First-principles data

DFT-r2SCAN run on tetragonal Cs2Cu3CdSe4 in P42/mcm, No. 132 finished: magnetic moment per atom = 0.0 μ_B/atom
DFT-r2SCAN run on monoclinic Sr2HfTiO6 in Pc, No. 7 finished: magnetic moment per atom = 0.0 μ_B/atom
r²SCAN+D4 run on triclinic Hg9O6Br2 in P-1, No. 2 finished: mass per unit volume = 10.31 g/cm³, energy above the convex hull of competing phases = 78 meV per atom
DFT-r2SCAN run on tetragonal BaSr2Cl6 in I4/mmm, No. 139 finished: cell volume per atom = 30 Å³ per atom